Simulation summary

Formula & Space group & Case & Functional & Remark & Result \\
\hline
rhombohedral barium titanate & - & Sb substitutional on Ba & DD-RSH-CAM & this charge state isn't settled & distance from the Sb atom to its nearest neighbour, O (charge +3) 1.92 Å; displacement of the Sb atom from the lattice site (charge +3) 1.00 Å; distance from the Sb atom to its nearest neighbour, O (charge +1) 2.10 Å; displacement of the Sb atom from the lattice site (charge +1) 0.80 Å \\
gaseous Nb(CF3)Cl3 & - & name: trichloro(trifluoromethyl)niobium & ωB97M-V//ωB97X-D3(BJ) & not checked against measurements & adiabatic electron affinity 3.01 eV \\
H$_3$PO$_4$-induced rupture of the Si-O linkage in the Si(CH$_2$OH)(OH)$_2$-OSiH$_3$ cluster (a model of a low-k film or a silane monolayer) in aqueous solution & - & 3 extra explicit H2O, [etchant] = 1 M, associative pathway & ωB97M-V/SMD//B3LYP-D4 & this method missed its lab check & Gibbs energy of the reactant complex relative to the separated reactants (25 °C) 10.9 kJ/mol; Gibbs energy of the first intermediate relative to the separated reactants (adduct, 25 °C) 51.3 kJ/mol; Gibbs energy of the second transition state relative to the separated reactants (H transfer, 25 °C) 64.2 kJ/mol; Gibbs energy of the second intermediate relative to the separated reactants (adduct, 25 °C) 58.3 kJ/mol; Gibbs energy of the third transition state relative to the separated reactants (Si-O breaks, 25 °C) 60.6 kJ/mol; Gibbs energy of the product complex relative to the separated reactants (25 °C) 29.8 kJ/mol \\
4-atom tin nucleus on the surface of monolayer WS$_2$ & - & putative global minimum, unreacted with the surface & DFT-PBEsol & the same calculation in r2SCAN+rVV10 missed its lab check; the program warned about an electronic state; the flat form isn't level & binding energy per atom against free atoms (positive if bound) 2.63 eV \\
interstitial Y in amorphous Mo$_2$C & - & relaxed from the largest voids, site-averaged & DFT-r2SCAN & a learned potential made the glass & Bader charge of Y (at the easiest hop's saddle) 1.46 e; Bader volume of Y (at the easiest hop's saddle) 13.4 Å³; magnetic moment of Y (at the easiest hop's saddle) 0 μB; distance from Y to its nearest atom (at the easiest hop's saddle) 2.36 Å \\
yttrium and tungsten co-doped ZrO$_2$, monoclinic P21/c polymorph, 6.25% and 3.12% of cation sites respectively & - & stress-free, Zr$_{29}$Y$_2$WO$_{64}$ SQS supercell, one configuration & DFT-HSE06 & not checked against measurements & mean optical permittivity 4.51 \\
m-HfO$_2$(001) on a-SiO$_2$ & - & O atom (bonded to 2 Si at 1.58 to 1.70 Å with an angle of 133°; 3.1 Å from the defect's centre; 2.8 Å into the amorphous SiO2 from the interface) at an O vacancy with added 2 F (charge -2; 0.2 Å into the amorphous SiO2 from the interface) in a stack & DFT-HSE06 & one small model of the interface; atoms move off their sites & intrinsic-atomic-orbital (IAO) charge of O (ground state) -0.92 e \\
amorphous In-Ga-Zn oxide (In:Ga:Zn = 1:3:2) & - & hydroxyl's O at interstitial H (charge -1; with two electrons trapped on metals) & LAK ΔSCF on r2SCAN geometries & a learned potential made the glass; without the cell's charged background, about 0.2 eV higher per unit of positive charge; some sites may ionize in a larger cell; some sites include a lasting rearrangement of the glass; most sites are probably less stable than at charge +1 & core-level O 1s binding-energy shift (relative to its element's mean in the defect-free film, mean over 33 sites) 0.99 eV; core-level O 1s binding-energy shift (relative to its element's mean in the defect-free film, lowest of 33 sites) -0.10 eV; core-level O 1s binding-energy shift (relative to its element's mean in the defect-free film, highest of 33 sites) 2.01 eV; core-level O 1s binding-energy shift (relative to its element's mean in the defect-free film, mean over the 8 sites where it's bonded to 1 Ga and 1 Zn) 1.13 eV; core-level O 1s binding-energy shift (relative to its element's mean in the defect-free film, mean over the 7 sites where it's bonded to 1 In, 1 Ga and 1 Zn) 0.88 eV; core-level O 1s binding-energy shift (relative to its element's mean in the defect-free film, mean over the 4 sites where it's bonded to 1 In and 1 Zn) 0.52 eV \\
initially bare ZrN(100), after adsorbing 9.5 Br per nm² & - & removal of one surface atom as ZrBr4(g), 0.84 nm² cell & RPBE//r2SCAN+rVV10 & not checked against measurements; an upper bound & removal energy (at the easiest site found, with any ligands taken from the surface) -0.85 eV \\
HI* dissociation into H* and I* on F-covered Rh(111) (11.9 F atoms nm⁻²) & - & supercell area of 1.01 nm² & harmonic transition-state theory on r2SCAN+rVV10//rev-vdW-DF2 & the same calculation in rev-vdW-DF2 missed its lab check on clean surfaces' barriers; no saddle, as the path falls straight to the products; the slab's lower magnetic state isn't used & log10 of the backward rate constant in s⁻¹ (300 °C, per site at unit coverages) 7.6 \\
amorphous In-Ga oxide (In:Ga = 1:1) & - & O atom (neighbours Ga at 1.82 Å (which has 4 O), Ga at 2.08 Å (4 O), In at 2.15 Å (6 O), In at 2.27 Å (6 O); 2.36 Å from the defect) at an O vacancy (charge 0; the missing O was bonded to 1 In and 2 Ga; nearest metals In at 1.5 Å, Ga at 1.8 Å, Ga at 2.5 Å, Ga at 3.0 Å and Ga at 3.6 Å) & HSE06 ΔSCF on r2SCAN geometries & not checked against measurements; a learned potential made the glass & core-level O 1s binding-energy shift (relative to its element's mean in the defect-free film) 0.44 eV \\
isolated slab with 6 metal-atom layers built from bulk antipolar Pbca HfO$_2$ in the (001) orientation & - & orientation given for a 10.0 × 5.2 × 5.0 Å bulk cell, uncapped, lanthanum doping in the outermost cation plane, 2 La in place of Hf with 1 oxygen vacancy per 52 Å² cell & one-shot HSE06 on r2SCAN+rVV10 orbitals and geometries & not checked against measurements & solution energy (taking up hexagonal La2O3 and giving off monoclinic HfO2) -0.552 eV per La \\
3C-SiC & F-43m & Co on Si's site, 3C polytype, charge -2, spin 3/2, about Td symmetry, nucleus: C with 4 Si at 1.88 to 1.89 Å, 5.66 Å from the atom with the most spin, mean of 4 alike & r2SCAN on HSE06 geometries & in a test radical the isotropic part was over 25% off the all-electron value & isotropic ¹³C hyperfine coupling a 0.97 MHz; axial ¹³C hyperfine coupling b (A∥ = a + 2b) 0.08 MHz \\
SiH$_3$N(C(CH$_3$)(NCH(CH$_3$)$_2$))(CH(CH$_3$)$_2$) adsorbed on the mixed Co/Si termination of CoSi$_2$(110) & - & - & rev-vdW-DF2 & a lower, chelated state may have been missed; some starts fell apart, so it may be short-lived & zero-point energy change on adsorption 0.01 eV; net Bader charge on the adsorbate -0.73 e; work function change on adsorption (one adsorbate per 1.62 nm²) -1.03 eV \\
monoclinic zirconia & P2$_1$/c & Al substitutional on Zr complexed with a Si substitutional on Zr, charge 0, spin 1/2, about C1 symmetry, nucleus: O with 4 Zr at 2.14 to 2.36 Å, 2.51 Å from the atom with the most spin & DFT-HSE06 & a lower, rearranged state exists & isotropic ¹⁷O hyperfine coupling a -12.9 MHz; axial ¹⁷O hyperfine coupling b (A∥ = a + 2b) -6.32 MHz; quadrupole coupling eQVzz/h of ¹⁷O -0.83 MHz; field-gradient asymmetry η 0.28; net spin on the atom (in its Voronoi cell) 0.035 electrons; net s spin on the atom (in its PAW sphere) 0.002 electrons \\
wurtzite ZnO alloyed with Cd at 8.33% of the cation sites & - & (0001) film, in-plane biaxial strain +3%, a single quasi-random Zn$_{44}$Cd$_4$O$_{48}$ configuration, best (lowest) unconstrained path found for reversing P in 48 f.u. & DFT-PBEsol & not checked against measurements & switching barrier 44.3 meV per formula unit \\
amorphous In-Ga oxide (In:Ga = 2:1) & - & In atom (bonded to 5 O; to 6 O without the defect; 3.35 Å from the defect) at an O vacancy holding one H (charge -1; as H on metal; the missing O was bonded to 2 In and 1 Ga; nearest metals Ga at 1.5 Å, In at 2.0 Å, In at 2.6 Å, In at 3.2 Å and Ga at 3.2 Å) & DFT-r2SCAN & not checked against measurements; a learned potential made the glass; it may ionize in a larger cell; metals trap two of the electrons, and in HSE06 such forms are almost never as stable as charge +1; without the cell's charged background, about 0.2 eV higher per unit of positive charge; with the core hole its sign may differ & initial-state In 1s binding-energy shift (relative to its element's mean in the defect-free film) -0.29 eV; initial-state In 1s binding-energy shift (relative to the same atom without the defect) 0.17 eV \\
Mo2C & Pbcn & Sn migration by the vacancy mechanism, on Mo's site, paired with a vacancy of Mo, axes a < c < b, rich limits set by the pure elements or spontaneous vacancies, ignoring other compounds & RPBE on r2SCAN geometries & the same calculation in r2SCAN missed its lab check; diffusion in real samples may be far faster & activation energy of diffusion with equilibrium vacancies (Mo-rich) 4.84 eV; activation energy of diffusion with equilibrium vacancies (C-rich) 4.57 eV \\
anatase titanium dioxide & I4$_1$/amd & vanadium substitutional on Ti, charge 0, spin 1/2, about Cs symmetry, nucleus: V with 6 O at 1.77 to 2.08 Å, part of the defect and with the most spin & DD-PBE0 on HSE06 geometries & not checked against measurements & quadrupole coupling eQVzz/h of ⁵¹V -5.91 MHz \\
a-In-Zn-O (cation ratio In:Zn = 1:2) & - & In atom (bonded to 6 O; 3.20 Å from the defect) at interstitial H (charge -1; as H on metal; nearest metals In at 1.9 Å, Zn at 2.0 Å, In at 2.2 Å, In at 3.2 Å and In at 3.2 Å) & LAK on r2SCAN geometries & such values missed their lab check, which had only other elements; a learned potential made the glass; usually not the lowest form at this charge; the sign means little, as η is near 1 & quadrupole coupling C_Q of ¹¹⁵In 198 MHz \\
4H-SiC (P63mc) doped with beryllium to 1.3×10²¹ cm⁻³ (2.78% of the silicon sites) & - & neutral dopant in a periodic supercell, hexagonal site with 4 C neighbors, undoped r2SCAN lattice parameters, 3m site symmetry, without SOC & TASK on r2SCAN geometries & not checked against measurements; another form is close in energy, and other methods may prefer it & shift on doping of the lowest level into which the valence band edge splits (minority spin) -0.252 eV; spectral weight of the lowest level into which the valence band edge splits (minority spin) 39 %; shift on doping of the second-lowest level into which the valence band edge splits (minority spin) 0.374 eV; spectral weight of the second-lowest level into which the valence band edge splits (minority spin) 60 % \\
pristine monoclinic HfO$_2$(-111) & - & F atom (bonded to Si; F-Si 1.58 Å) of intact adsorbed SiF4, adsorption density 0.76 nm⁻² & PBEsol ΔSCF on r2SCAN+rVV10 geometries & its lab check passed, but had no case like this; at best metastable, as a reacted form is lower & core-level F 1s binding energy (from the vacuum level of the adsorbate-free surface, calibrated to one measured line) 691.55 eV \\
an extra Ni atom in amorphous SnO2 & - & Fermi level at mid-gap & DFT-r2SCAN & not checked against measurements; a learned potential made the glass & most stable charge state 3 e \\
the reaction SiHOC(CF3)(CHC(CF3)(O))* → hfac* + SiH* on Ir(100) & - & hfac: hexafluoroacetylacetonate & optB88-vdW//rev-vdW-DF2 & not checked against measurements & reaction energy (each species adsorbed separately) -0.57 eV \\
zinc oxide (ZnO) & - & Ga substitutional on Zn complexed with a Na substitutional on Zn, charge 0, C1 symmetry, local vibrational mode: the 3rd highest of 3 found about its light atoms, mostly of atoms other than the defect's Na & RPBE at r2SCAN's lattice & its lab check passed, but had no case like this; the defect has a further local mode, which wasn't calculated; may lie within the host's longitudinal optical band & harmonic wavenumber 589 cm-1 \\
aqueous conversion of [Co(C2H3N3)2(H2O)4]³⁺ (octahedral, singlet, ligand bound by 2 ring N, protonated at ring N ×2) to [Co(C2H3N3)(C2H4N3)(OH)(H2O)3]³⁺ (octahedral, quintet, ligand bound by 2 ring N, protonated at ring N ×3) & - & balanced by liquid water; ligand, in any protonation state: 1,2,4-triazole & r2SCAN-D4/SMD//B3LYP-D4 with no outer waters & not checked against measurements & standard Gibbs energy change at 25 °C 62.9 kJ/mol \\
transition state of the gas-phase protolysis Pt(CH3)Cp(OH)2 + H2O → PtCp(OH)3 + CH4 & - & singlet PES & ωB97X-D3(BJ) & - & Pt-C distance (breaking bond) 2.29 Å; Pt-C Mayer bond order (breaking bond) 0.47; H-O distance (breaking bond) 1.33 Å; H-O Mayer bond order (breaking bond) 0.40; Pt-O distance (forming bond) 2.10 Å; Pt-O Mayer bond order (forming bond) 0.56 \\
Nb_2/O-TiN(111) (full O layer on the next N sites) & - & lowest-energy structure lying parallel to the surface & r2SCAN+rVV10 & an idealized termination & shortest Nb-Nb distance within the cluster 2.36 Å; shortest distance to a surface O atom 1.95 Å; net Bader charge on the cluster 2.10 e; net Hirshfeld spin moment on the cluster 0.7 μB; adhesion energy against the free cluster frozen in this shape (positive if bound) 5.34 eV \\
aqueous cleavage of the Si-B bond of SiH2(OH)-BH3⁻ (a cluster model of boron-doped silicon) by acid hydrolysis with H3O⁺ & - & 3 extra explicit H2O, [etchant] = 1 M, direct route, no adduct & DLPNO-CCSD(T)/CBS//B3LYP-D4 plus ωB97M-V/SMD solvation & this method missed its lab check; probably too high, as the hydronium must stay beside the bond & Gibbs energy barrier at 25 °C (largest rise from the reactants or any minimum reached first) 67.4 kJ/mol; log10 of the Eyring rate per bond in s⁻¹ (25 °C, 1 mol/L of etchant) 1.0 \\
gas-phase ligand exchange NiCp(NO) + AlCl3 → NiCl(NO) + AlCpCl2 & - & - & ωB97X-D3(BJ) & spin-contaminated & Ni-C distance (reacting bond in the first reactant) 2.14 Å; Ni-C Mayer bond order (reacting bond in the first reactant) 1.74; Hirshfeld charge on the Ni in the first reactant 0.17 e \\
a-Si:H with 10 at.% H (H$_{12}$Si$_{108}$ model) & - & reaction Si-Si + CH3OH → Si-OCH3 + H-Si of one molecule with one Si-Si bond, at one 2.45 Å bond picked for a low transition state, with the attacked Si bonded to 1 H and 3 Si, and the leaving Si to 4 Si at angles of 109°, 119° and 122° to the bond & rev-vdW-DF2 on r2SCAN+rVV10 geometries & not checked against measurements; a learned potential made the glass; some cells of the glass have a lower form & energy of the molecule beside the bond before it reacts (relative to the free gas and the empty glass) -0.53 eV \\
low-cristobalite SiO$_2$(101) (single-silanol coverage: 4.9 nm⁻²) & - & band of the skeletal bend at C bonded to three C and Hf (mixed with the skeletal bend at Hf bonded to six C and two O; skeletal bend at CH bonded to two C and Hf; the lower in wavenumber of 2 such; one mode per cell) at the reacting site after the step O-H* + Hf(MeCp)2Me(OMe) → O-Hf(MeCp)Me(OMe)* + MeCpH, 1.6 nm² surface cell & r2SCAN+rVV10 & such values missed their lab check in r2SCAN+rVV10; the product may have lower forms & harmonic wavenumber 336 cm-1; harmonic wavenumber with D in place of H 294 cm-1 \\